{"formula": "amorphous InGaZnO4 (cooled at 3 K/ps)", "case": "O atom (bonded to 1 In, 1 Ga and 1 Zn; 2.56 Å from the defect) at an O vacancy holding one H (charge +1; as H on metal; the missing O was bonded to 1 Ga and 2 Zn; nearest metals Ga at 1.5 Å, Zn at 2.0 Å, Zn at 2.6 Å, Ga at 2.9 Å and Ga at 2.9 Å)", "xc": "DFT-r2SCAN", "remark": "not checked against measurements; a learned potential made the glass; includes a lasting rearrangement of the glass; without the cell's charged background, about 0.2 eV higher per unit of positive charge; with the core hole its sign may differ", "O 1s XPS binding energy shift (initial-state approximation) referenced to the mean of all O sites in the defect-free film [eV]": -0.20, "initial-state O 1s core-level binding energy shift relative to the same atom in the defect-free structure [eV]": 0.02}